DFT results

Within DFT-HSE06, a neutral Si vacancy (site 2 of 12) in GeSi3 (space group Pm) (32-atom cell) is found to have a calculated max. energy gap near EF of 1.005 eV and a calculated E_gap (HOMO-LUMO) of 1.005 eV. RuTa₂ (110) (space group #123) (6.7 Å thick) was studied in DFT (LDA), where its calculated band gap equals 0.00 eV. Within r2SCAN+rVV10, Pb₈Se₃Te₅ (space group #10) is found to have a calculated max. energy gap near EF of 0.613 eV and a calculated E_gap (HOMO-LUMO) of 0.613 eV. Ga₂In₂S₃Se (space group #42) was studied in DFT-r2SCAN (remark: doubtful: the gap is so narrow that the bands may be crossed or inverted), where its calculated band gap equals 0.13 eV. FeO₆Ta₂ (010) (space group #12) (7.5 Å thick) was studied in r2SCAN+rVV10, where its valence band maximum below the vacuum level equals 3.75 eV. Within DFT-HSE06, Ba₂GeIn₄Sn₃ (space group #115) is found to have a density of states within about 0.4 eV of the Fermi energy of 0.291 states/eV per atom. An Ag atom occupying a Zn lattice site in wurtzite SeZn (space group #186) (1 out of 18) was studied in rev-vdW-DF2 (remark: doubtful), where its total magnetization of the cell equals 0.248 Bohr magnetons and its highest spin moment of any atom equals 0.033 Bohr magnetons. Within HISS+SOC, MoS₂Se₂W (space group #10) (remark: doubtful) is found to have a me* of 0.68 mₑ. Within DFT-r2SCAN, LaZr₈ (space group #139) is found to have a length of lattice vector a of 9.804 Å and a lattice constant c of 4.551 Å. HfSc₆Zr (space group #25) was studied in OFR2, where its volume equals 23.6 Å³/atom. Lu₂MoO₆ (101) (space group #121) (15.4 Å thick) was studied in mBEEF (remark: doubtful: it includes the strain energy of another functional's geometry), where its surface energy equals 0.86 J/m². Within DFT-r2SCAN, La₂P₂PtRh (space group #187) is found to have a volume of 20.9 Å³/atom.